Calculated properties

We ran BEEF-vdW on BaSrH3 in Pm-3m, cubic and found that its density is 3.56 g/cm³ and its states at Fermi level is 0.40 per eV per atom. We ran r2SCAN meta-GGA on RhSbAs in P21/c, monoclinic and found that its energy of formation is -0.48 eV per atom. When CsZnSb in P63/mmc, hexagonal is calculated with r2SCAN+rVV10 with independent particles and r2SCAN+rVV10's gap, where absorption reaches 1 per μm (remark: by direct transitions alone, 0.17 eV above the indirect gap), the photon energy at which absorption reaches 1 per μm is 0.93 eV. We ran r2SCAN meta-GGA on NaPdH3 in Pm-3m, cubic and found that its resistivity at 300 K of a square wire 8 nm wide in r2SCAN is 6.3 μΩ cm. We ran r2SCAN meta-GGA on Ti2Ga in P63/mmc, hexagonal and found that its net moment is 0.25 μB per atom. When TlNi2Te2 in I4/mmm is calculated with r2SCAN+rVV10, the net moment is 0.21 μB per atom. We ran r2SCAN+rVV10 on TlZnMoO4(OH) in Pnma, orthorhombic (spin polarization neglected) and found that its density is 6.19 g/cm³ and its cohesive energy is 4.66 eV/atom. In experiments on CaCl2 (Pnnm), the band gap is 10.5 eV (single crystal, XPS and quantum yield). When orthorhombic CaCl2 in Pnnm is calculated with HSE06 hybrid DFT, the calculated band gap is 7.03 eV. When AuAlS2 in R-3m, rhombohedral is calculated with r2SCAN meta-GGA, the energy of formation is -0.86 eV per atom. We ran r2SCAN meta-GGA on OsSbP in P21/c, monoclinic and found that its energy of formation is -0.25 eV per atom. We ran r2SCAN+D4 on zirconium tetrachloride in C2/m, monoclinic and found that its lowest optical vibration is 50 cm⁻¹, its highest vibration at Γ, with the longitudinal shift is 419 cm⁻¹, its total width of the hyperbolic ranges is 189 cm⁻¹ and its lowest polar vibration is 76 cm⁻¹. We ran r2SCAN meta-GGA on TlLaCdSe3 in R3m, rhombohedral and found that its volume is 31.3 Å³ per atom. When CaCuO2 in Cmcm, orthorhombic is calculated with rev-vdW-DF2, the density is 4.48 g/cm³ and the states at Fermi level is 0.176 per eV per atom. When wolframite-type MgWO4 in P2/c (temperature: 300) is calculated with Boltzmann equation in PET-MAD, on a structure that the potential relaxed and DFT didn't, the mean lattice thermal conductivity at 300 K by the Boltzmann equation in a learned potential is 6.80 W/(m K), the lattice thermal conductivity in its best direction at 300 K by the Boltzmann equation in a learned potential is 9.57 W/(m K), the lattice thermal conductivity in its worst direction at 300 K by the Boltzmann equation in a learned potential is 4.55 W/(m K), the ratio of the best direction's lattice thermal conductivity to the worst's at 300 K by the Boltzmann equation in a learned potential is 2.11, the mean lattice thermal conductivity with one isotope of each element at 300 K by the Boltzmann equation in a learned potential is 6.86 W/(m K) and the mean width of the phonons, as a share of their frequency, at 300 K by the Boltzmann equation in a learned potential is 1.9 %. We ran linear response in PBEsol on ScNb3Ru4 in Im-3m, cubic and found that its electron-phonon coupling λ is 1.79. When CaCd2N2 in P-3m1 is calculated with r2SCAN meta-GGA, the density is 6.33 g/cm³ and the states at Fermi level is 0.005 per eV per atom. When HfZr2S in P-6m2, hexagonal is calculated with r2SCAN meta-GGA, the volume is 20.9 Å³ per atom. We ran r2SCAN meta-GGA on LuZnGe in P63/mmc, hexagonal and found that its net moment is 0.00 μB per atom. When Rb2UTiO6 in R3m, rhombohedral is calculated with r2SCANh, the energy of formation is -2.95 eV per atom. When Sc2NiB2 in Cmmm, orthorhombic is calculated with r2SCAN meta-GGA, the spin polarisation of the current, negative for the minority spin is 0.0 %, the lowest plasma frequency of any direction is 2.77 eV, the highest plasma frequency of any direction is 5.46 eV, the resistivity times mean free path is 11.0 10⁻¹⁶ Ω m², the resistivity times mean free path, along the best axis is 8.1 10⁻¹⁶ Ω m² and the resistivity times mean free path, along the worst axis is 31.1 10⁻¹⁶ Ω m². When La3Si2 in Cmmm, orthorhombic is calculated with r2SCAN meta-GGA (remark: the magnetic order is undecided), the net moment is 0.00 μB per atom. When lithium orthoniobate in C2, monoclinic is calculated with PBE0, the energy of formation is -2.52 eV per atom. We ran r2SCAN meta-GGA on CsAgCl2 in R-3m (remark: without LO-TO splitting) and found that its top optical phonon is 181 cm⁻¹. When CuMoF6 in P-1, triclinic is calculated with r2SCAN+U, the density is 4.41 g/cm³ and the energy above competing phases is -25 meV/atom.